First-principles data

| Formula | Symmetry | Case | Functional | Ionization potential (IP) [eV] |
|---|---|---|---|---|
| CaAl4O7 | C2/c | (100) surface, ending in O over Al, from the bulk band edges | HSE06 | 7.63 |
| (0001) Ba3MnNb2O9 surface | P-3m1 | half a plane of Mn termination above Ba, from the bulk band edges | r²SCAN+U | 3.11 |
| Nb9O21(PO4) | I-4 | (120) surface plane, O termination above O, O, O and O, from the bulk band edges | HSE06 | 9.35 |
| (010) ordered Mg0.125Zn0.875O surface | Cm | Zn4O4 termination above MgZn3O4, from the bulk band edges | HSE06 | 7.14 |